Simulation summary

CsSbP2 [Fd-3m] by SevenNet-l3i5 (machine-learned potential) -> bulk modulus 134 GPa